First-principles data

GFN1-xTB (tight binding) predicts that Ag5FI4 (I4/mmm) has a C11 of 61.63 GPa, a C12 of 45.29 GPa, a C13 of 32.22 GPa, a C33 of 81.79 GPa and a C44 of -2.55 GPa. HSE06+D3 predicts that β-acetonitrile (C2H3N) (uniaxial ε_[010] = +4.5%, ε_⊥ = 0) has a theoretical minimum direct band gap of 8.448 eV, an elastic strain energy of 0.274 meV atom⁻¹ and a uniaxial stress (tension positive) of 0.630 GPa.